r2SCAN+rVV10 with HSE06 band edges run on I-42d CdGeAs2(101) on P42/mnm TiO2(110) finished: Ev(CdGeAs2) - Ev(TiO2) = 2.77 eV, Ec(CdGeAs2) - Ec(TiO2) = -0.146 eV
r2SCAN+rVV10 with HSE06 band edges run on PrNbO4 (110) on CaF2 (111), coincidence cell 2 (remark: 4f levels left out) finished: Ev(PrNbO4) - Ev(CaF2) = 3.13 eV, Ec(PrNbO4) - Ec(CaF2) = -1.12 eV
r2SCAN+rVV10 with HSE06 band edges run on cubic ZnS (110) on GdGaO3 (100) (remark: 4f levels left out) finished: Ev(ZnS) - Ev(GdGaO3) = 2.21 eV, Ec(ZnS) - Ec(GdGaO3) = -0.206 eV
r2SCAN+rVV10 with HSE06 band edges run on CaS (100) on monoclinic Al2O3 (100) finished: Ev(CaS) - Ev(Al2O3) = 2.76 eV, Ec(CaS) - Ec(Al2O3) = -0.481 eV
r2SCAN+rVV10 with HSE06 band edges run on F-43m BP(110) on Cc Cu2SiSe3(010) finished: Ev(BP) - Ev(Cu2SiSe3) = 0.148 eV, Ec(BP) - Ec(Cu2SiSe3) = 0.685 eV
r2SCAN+rVV10 with HSE06 band edges run on ZnIn2Te4 (100) on ZnGa2O4 (100) finished: Ev(ZnIn2Te4) - Ev(ZnGa2O4) = 3.92 eV, Ec(ZnIn2Te4) - Ec(ZnGa2O4) = 0.946 eV
r2SCAN+rVV10 with HSE06 band edges run on I4/mcm SrS2(112) on P42/mnm GeO2(100) finished: Ev(SrS2) - Ev(GeO2) = 3.52 eV, Ec(SrS2) - Ec(GeO2) = 2.14 eV
r2SCAN+rVV10 with HSE06 band edges run on CaNb2O4 (100) on Hg2GeSe4 (001) finished: Ev(CaNb2O4) - Ev(Hg2GeSe4) = 1.35 eV, Ec(CaNb2O4) - Ec(Hg2GeSe4) = 2.32 eV
r2SCAN+rVV10 with HSE06 band edges run on IrAs3 (100) on NaBr (100) finished: Ev(IrAs3) - Ev(NaBr) = 2.28 eV, Ec(IrAs3) - Ec(NaBr) = -2.33 eV
r2SCAN+rVV10 with HSE06 band edges run on Fm-3m KCl(100) on Pm-3m SrTiO3(100) finished: Ev(KCl) - Ev(SrTiO3) = -0.387 eV, Ec(KCl) - Ec(SrTiO3) = 2.87 eV
r2SCAN+rVV10 with HSE06 band edges run on Cmce Ta3I7(001) on I-4 Cu2ZnSnS4(100) finished: Ev(Ta3I7) - Ev(Cu2ZnSnS4) = -0.293 eV, Ec(Ta3I7) - Ec(Cu2ZnSnS4) = -0.379 eV
r2SCAN+rVV10 with HSE06 band edges run on ZnSnP2 (101) on InN (11-20) finished: Ev(ZnSnP2) - Ev(InN) = 1.23 eV, Ec(ZnSnP2) - Ec(InN) = 2.26 eV
r2SCAN+rVV10 with HSE06 band edges run on Pnnm RuSb2(010) on P-4m2 AlInAs2(100) [zincblende (110)] finished: Ev(RuSb2) - Ev(AlInAs2) = -0.0849 eV, Ec(RuSb2) - Ec(AlInAs2) = -0.961 eV
r2SCAN+rVV10 with HSE06 band edges run on Bi2Sn2O7 (110) on Si3Ge (112) [diamond structure (110)] finished: Ev(Bi2Sn2O7) - Ev(Si3Ge) = -2.43 eV, Ec(Bi2Sn2O7) - Ec(Si3Ge) = 0.254 eV
r2SCAN+rVV10 with HSE06 band edges run on GaAs (110) on Si (100), coincidence cell 4 finished: Ev(GaAs) - Ev(Si) = -0.136 eV, Ec(GaAs) - Ec(Si) = 0.0543 eV [experiment: the interface of Si with GaAs: valence band offset = 0.05 eV (in size, GaAs layer deposited on Si, strain state unknown), conduction band offset = 0.19 eV (GaAs's edge is the higher, (110) face, amorphous Si on GaAs(110), photoemission)]
r2SCAN+rVV10 with HSE06 band edges run on P63/mmc BN(0001) on F-43m YNiSb(110) finished: Ev(BN) - Ev(YNiSb) = -3.87 eV, Ec(BN) - Ec(YNiSb) = 1.24 eV
r2SCAN+rVV10 with HSE06 band edges run on ZnSe (110) on HgCdTe2 (100) [zincblende (110)] finished: Ev(ZnSe) - Ev(HgCdTe2) = -0.779 eV, Ec(ZnSe) - Ec(HgCdTe2) = 1.13 eV
r2SCAN+rVV10 with HSE06 band edges run on TaVO5 (100) on TiO2 (101) (P4_2/mnm) finished: Ev(TaVO5) - Ev(TiO2) = -1.31 eV, Ec(TaVO5) - Ec(TiO2) = -1.19 eV
r2SCAN+rVV10 with HSE06 band edges run on PrOI (001) on InP (110), coincidence cell 2 (remark: 4f levels left out) finished: Ev(PrOI) - Ev(InP) = -1.51 eV, Ec(PrOI) - Ec(InP) = 1.43 eV
r2SCAN+rVV10 with HSE06 band edges run on InN (0001)A on Pr2O2Se (0001) (remark: 4f levels left out) finished: Ev(InN) - Ev(Pr2O2Se) = -0.376 eV, Ec(InN) - Ec(Pr2O2Se) = -2.69 eV
r2SCAN+rVV10 with HSE06 band edges run on F-43m ZnTe(110) on I-42m Cu2HgSiTe4(103), fit 3 finished: Ev(ZnTe) - Ev(Cu2HgSiTe4) = -0.476 eV, Ec(ZnTe) - Ec(Cu2HgSiTe4) = 0.865 eV
r2SCAN+rVV10 with HSE06 band edges run on TlInS2 (0001) on Si (100), coincidence cell 2 finished: Ev(TlInS2) - Ev(Si) = -0.0993 eV, Ec(TlInS2) - Ec(Si) = -0.432 eV
r2SCAN+rVV10 with HSE06 band edges run on I-4 ZnIn2Te4(100) on Fm-3m RbF(100) finished: Ev(ZnIn2Te4) - Ev(RbF) = 1.99 eV, Ec(ZnIn2Te4) - Ec(RbF) = -4.31 eV
r2SCAN+rVV10 with HSE06 band edges run on Fm-3m NaI(100) on P-3m1 TiS2(0001) finished: Ev(NaI) - Ev(TiS2) = -0.0913 eV, Ec(NaI) - Ec(TiS2) = 3.76 eV